Calculated properties

| Crystal | Symmetry | System | Theory | Remark | Result |
|---|---|---|---|---|---|
| elemental silicon | Fd-3m | Ge interstitial at the perfect screw dislocation, Burgers vector 1/2⟨110⟩, line along ⟨110⟩, core structure: glide set, reconstructed with a double period, one defect per 15.4 Å of line | DFT (r2SCAN) | this method missed its lab check | Eb to the dislocation (Eb > 0 attractive), EF at midgap, q_core = 0, q_bulk = +2 2.78 eV; dislocation binding energy of the defect with charge 0, positive if attractive 2.84 eV; dislocation binding energy of the defect with charge -1, positive if attractive 3.13 eV |
| carborundum | P63mc | interstitial oxygen at the basal 30° Shockley partial with an carbon core, 4H polytype, Burgers vector 1/3⟨1-100⟩, line along ⟨11-20⟩, glide plane (0001), core structure: glide set, with its core atoms paired along the line, one defect per 12.3 Å of line | DFT (r2SCAN) | this method missed its lab check in Si; the core shifts or is rebuilt, so it depends on the defects' spacing | dislocation binding energy of the defect with charge 0, positive if attractive 2.75 eV; dislocation binding energy of the defect with charge -2, positive if attractive 3.65 eV |
| gallium monoarsenide | F-43m | substitutional Ge on the Ga site at the As-core undissociated 60° dislocation, Burgers vector 1/2⟨110⟩, line along ⟨110⟩, glide plane (111), core structure: glide set, with a 5/7 ring and a single period, one defect per 16.0 Å of line | HSE06 on r2SCAN geometries | the same calculation in r2SCAN missed its lab check in Si; includes the potential of a charged line, which depends on the cell | dislocation binding energy of the defect with charge +1, positive if attractive 0.46 eV |